DFT results

formula & case & method & q$_{IAO}$(central Si) [e] & leaving-silicon IAO charge [e] \\
\hline
second intermediate in the aqueous cleavage of the Si-Si bond of Si(SiH$_{3}$)(OH)$_{2}$-SiH$_{3}$ (a cluster model of silicon) by OH⁻ & 1 further explicit water, etchant at 1 mol/L, associative path; at this point: with the bond broken and a new group on the center & ωB97M-V/SMD//B3LYP-D4 & 1.56 & -0.27 \\